Q: What does r2SCAN shifted to the HSE06 gap give for Cs₂Ca₃(SO₄)₄ in P2₁/c?
A: The refractive index extrapolated to infinite wavelength is 1.57, the electronic dielectric constant is 2.46, the n(589 nm) is 1.58, the long-wavelength birefringence is 0.014, the birefringence value (Δn) at λ = 589 nm is 0.014 and the Abbe coefficient is 77.

Q: What does r2SCAN shifted to the HSE06 gap give for LiGdNiPb in F-43m?
A: The refractive index extrapolated to infinite wavelength is 4.77, the electronic dielectric constant is 22.7, the n(589 nm) is 3.79, the E_onset (direct absorption, α = 1/μm) is 1.11 eV, the theoretical absorption onset relative to the band gap is 0.67 eV and the E_onset (direct absorption, α = 10/μm) is 1.15 eV.

Q: What does r2SCAN+rVV10 shifted to the HSE06 gap give for ordered AgGa₀.₅Al₀.₅Se₂ in I-4?
A: The refractive index extrapolated to infinite wavelength is 2.55, the electronic dielectric constant is 6.53, the n(589 nm) is 2.84, the long-wavelength birefringence is 0.050, the birefringence value (Δn) at λ = 589 nm is 0.070 and the E_onset (direct absorption, α = 1/μm) is 2.03 eV.

Task: estimate the r2SCAN+rVV10 shifted to the HSE06 gap result for Rb₂YbMgAs₂ in P-4m2.
Answer: refractive index extrapolated to infinite wavelength 2.57, electronic dielectric constant 6.60, n(589 nm) 2.72, long-wavelength birefringence 0.099, birefringence value (Δn) at λ = 589 nm 0.021 and E_onset (direct absorption, α = 1/μm) 1.61 eV

Task: estimate the r2SCAN+U shifted to the HSE06 gap result for Mg4Mn9O13 in R3m.
Answer: refractive index extrapolated to infinite wavelength 1.97, electronic dielectric constant 3.88, n(589 nm) 2.01, long-wavelength birefringence 0.014, birefringence value (Δn) at λ = 589 nm 0.017 and Abbe coefficient 31

Task: estimate the r2SCAN+rVV10 shifted to the HSE06 gap result for In₂ZrBr₆ in P4/mnc.
Answer: refractive index extrapolated to infinite wavelength 2.24, electronic dielectric constant 5.04, n(589 nm) 2.39, long-wavelength birefringence 0.013, birefringence value (Δn) at λ = 589 nm 0.006 and Abbe coefficient 10

Task: estimate the r2SCAN shifted to the HSE06 gap result for SrZn₂P₂ in P-3m1.
Answer: refractive index extrapolated to infinite wavelength 2.99, electronic dielectric constant 8.95, n(589 nm) 3.39, long-wavelength birefringence 0.020, birefringence value (Δn) at λ = 589 nm 0.002 and E_onset (direct absorption, α = 1/μm) 2.48 eV

Task: estimate the r2SCAN shifted to the HSE06 gap + spin-orbit coupling result for Rb2SrI3Br in Immm.
Answer: refractive index extrapolated to infinite wavelength 1.72, electronic dielectric constant 2.95, n(589 nm) 1.76, long-wavelength birefringence 0.028, birefringence value (Δn) at λ = 589 nm 0.032 and Abbe coefficient 25

Task: estimate the r2SCAN shifted to the HSE06 gap result for TlAl(SO₄)₂ in P-3m1.
Answer: refractive index extrapolated to infinite wavelength 1.63, electronic dielectric constant 2.65, n(589 nm) 1.64, long-wavelength birefringence 0.011, birefringence value (Δn) at λ = 589 nm 0.011 and Abbe coefficient 62

Q: What does r2SCAN shifted to the HSE06 gap give for K₃Pr₂HoO₆ in C2/m?
A: The refractive index extrapolated to infinite wavelength is 1.83, the electronic dielectric constant is 3.36, the n(589 nm) is 1.86, the long-wavelength birefringence is 0.088, the birefringence value (Δn) at λ = 589 nm is 0.095 and the Abbe coefficient is 37.

Task: estimate the r2SCAN+rVV10 shifted to the HSE06 gap result for RbYPuCl₆ in P-31c.
Answer: refractive index extrapolated to infinite wavelength 1.83, electronic dielectric constant 3.35, n(589 nm) 1.51, long-wavelength birefringence 0.208, birefringence value (Δn) at λ = 589 nm 0.146 and E_onset (direct absorption, α = 1/μm) 1.83 eV

Q: What does r2SCAN shifted to the HSE06 gap give for wurtzite BeS in P63mc?
A: The refractive index extrapolated to infinite wavelength is 2.22, the electronic dielectric constant is 4.93, the n(589 nm) is 2.27, the long-wavelength birefringence is 0.020, the birefringence value (Δn) at λ = 589 nm is 0.023 and the Abbe coefficient is 33.

Task: estimate the r2SCAN+rVV10 shifted to the HSE06 gap result for C17H12N2O3 in Cc.
Answer: refractive index extrapolated to infinite wavelength 1.92, electronic dielectric constant 3.69, n(589 nm) 2.03, long-wavelength birefringence 0.598, birefringence value (Δn) at λ = 589 nm 0.750 and Abbe coefficient 9.7

Q: What does r2SCAN+U+rVV10 shifted to the HSE06 gap give for CsCr(NH₃)₆(ClO₄)₂Cl₂ in R-3?
A: The refractive index extrapolated to infinite wavelength is 1.60, the electronic dielectric constant is 2.55, the n(589 nm) is 1.61, the long-wavelength birefringence is 0.002, the birefringence value (Δn) at λ = 589 nm is 0.002 and the Abbe coefficient is 61.

Task: estimate the r2SCAN+rVV10 shifted to the HSE06 gap result for K₂CaCdBi₂ in Ibam.
Answer: refractive index extrapolated to infinite wavelength 3.07, electronic dielectric constant 9.44, n(589 nm) 4.00, long-wavelength birefringence 0.260, birefringence value (Δn) at λ = 589 nm 0.473 and E_onset (direct absorption, α = 1/μm) 1.09 eV

Q: What does r2SCAN+rVV10 shifted to the HSE06 gap give for Na₃Bi₂ScTe₆ in C2/m?
A: The refractive index extrapolated to infinite wavelength is 3.26, the electronic dielectric constant is 10.7, the n(589 nm) is 4.25, the long-wavelength birefringence is 0.439, the birefringence value (Δn) at λ = 589 nm is 1.218 and the E_onset (direct absorption, α = 1/μm) is 2.27 eV.

Task: estimate the r2SCAN+U shifted to the HSE06 gap result for Ca₂YMoO₆ in C2/m.
Answer: refractive index extrapolated to infinite wavelength 2.15, electronic dielectric constant 4.60, n(589 nm) 2.25, long-wavelength birefringence 0.093, birefringence value (Δn) at λ = 589 nm 0.112 and E_onset (direct absorption, α = 1/μm) 2.75 eV

Task: estimate the r2SCAN+rVV10 shifted to the HSE06 gap result for C₁₄H₁₇NO₂ in P2₁.
Answer: refractive index extrapolated to infinite wavelength 1.71, electronic dielectric constant 2.92, n(589 nm) 1.74, long-wavelength birefringence 0.183, birefringence value (Δn) at λ = 589 nm 0.205 and Abbe coefficient 34

Task: estimate the r2SCAN+rVV10 shifted to the HSE06 gap result for CsAgS in Cmcm.
Answer: refractive index extrapolated to infinite wavelength 2.08, electronic dielectric constant 4.32, n(589 nm) 2.18, long-wavelength birefringence 0.214, birefringence value (Δn) at λ = 589 nm 0.257 and Abbe coefficient 14

Q: What does r2SCAN+rVV10 shifted to the HSE06 gap give for Sr6N2Te3 in I4/mmm?
A: The refractive index extrapolated to infinite wavelength is 2.37, the electronic dielectric constant is 5.60, the n(589 nm) is 2.61, the long-wavelength birefringence is 0.112, the birefringence value (Δn) at λ = 589 nm is 0.082 and the E_onset (direct absorption, α = 1/μm) is 1.80 eV.

Task: estimate the r2SCAN+rVV10 shifted to the HSE06 gap result for ordered Mg₀.₂₅Hg₀.₂₅Cd₀.₅S in I-42m.
Answer: refractive index extrapolated to infinite wavelength 2.31, electronic dielectric constant 5.33, n(589 nm) 2.52, long-wavelength birefringence 0.008, birefringence value (Δn) at λ = 589 nm 0.001 and E_onset (direct absorption, α = 1/μm) 2.25 eV

Q: What does r2SCAN shifted to the HSE06 gap + spin-orbit coupling give for K2Pb(SeO3)2 in R-3m?
A: The refractive index extrapolated to infinite wavelength is 1.85, the electronic dielectric constant is 3.43, the n(589 nm) is 1.90, the long-wavelength birefringence is 0.122, the birefringence value (Δn) at λ = 589 nm is 0.133 and the Abbe coefficient is 25.

Task: estimate the r2SCAN shifted to the HSE06 gap + spin-orbit coupling result for Na3YBi2S6 in C2/m.
Answer: refractive index extrapolated to infinite wavelength 2.73, electronic dielectric constant 7.43, n(589 nm) 3.14, long-wavelength birefringence 0.250, birefringence value (Δn) at λ = 589 nm 0.430 and E_onset (direct absorption, α = 1/μm) 2.41 eV

Task: estimate the r2SCAN+U+rVV10 shifted to the HSE06 gap result for KPbMnCl₆ in C2/c.
Answer: refractive index extrapolated to infinite wavelength 1.88, electronic dielectric constant 3.52, n(589 nm) 1.77, long-wavelength birefringence 0.178, birefringence value (Δn) at λ = 589 nm 0.136 and E_onset (direct absorption, α = 1/μm) 1.82 eV